When YbVO4 [I41/amd] is calculated with DFT (LDA), the magnetic moment is 0.17 μB/atom.
We ran DFT-PBEsol on a neutral Pt-on-Ni antisite (Pt_{Ni}) (next to 5 Ni, 5 Pd and 1 Pt) in PtPdNi₃ [C2/m, no. 12] (30-atom cell) and found that its density of states within about 0.4 eV of the Fermi level is 1.464 states/eV per atom, its spin polarisation near the Fermi level is -48.79 %, its net spin moment of the cell is 16.02 μB and its largest spin moment on one atom is 0.806 μB.
When CdAl₄As₄Se [Cm, no. 8] is calculated with DFT-HSE06, the calculated band gap is 2.24 eV.
We ran mBEEF on the (110) surface plane of Y₃Cu₂ [Cmmm, no. 65] (8.5 Å film) and found that its work function is 3.13 eV.
We ran DFT-HSE06 on the (100) surface of MnCo3 [I4/mmm] (6.9 Å film) (remark: doubtful) and found that its work function is 4.06 eV.
We ran DFT-PBEsol on Te at the Sb position (Te_{Sb}) (site 1 of 4) in Al₆NAsSb₄ [C2, no. 5] (4.17% Te) and found that its density of states within about 0.4 eV of the Fermi level is 0.132 states/eV per atom.
We ran rVV10 on a nanosheet of HfTe [P4/nmm, no. 129] (1 layer) and found that its formation energy is -0.47 eV/atom.
We ran DFT-HSE06 on Cs at the Ba position (Cs_{Ba}) (8-fold site) in Ba₃Zn₂Sn₂ [C2/m, no. 12] (1 in 12) and found that its density of states within about 0.4 eV of the Fermi level is 0.419 states/eV per atom.
When the neutral Al vacancy (V_{Al}) (site 1 of 5) in Ag₃Al₅ [P4mm, no. 99] (32-atom cell) is calculated with DFT-HSE06, the density of states within about 0.4 eV of the Fermi level is 0.249 states/eV per atom.
When the neutral Zr vacancy (V_{Zr}) (site 2 of 3) in YZr₅N₆ [C2/m, no. 12] (36-atom cell) is calculated with SG4, the density of states within about 0.4 eV of the Fermi level is 0.256 states/eV per atom.
We ran AM05 on In at the Ge position (In_{Ge}) in stannite CZGS [I4̄2m, no. 121] (1 in 5) (remark: doubtful: it includes the strain energy of another functional's geometry) and found that its substitution energy is -0.22 eV.
We ran DFT-r2SCAN on Ba5CaAs6 [Amm2] and found that its mean distance from Ba to its 6 nearest neighbours is 3.356 Å.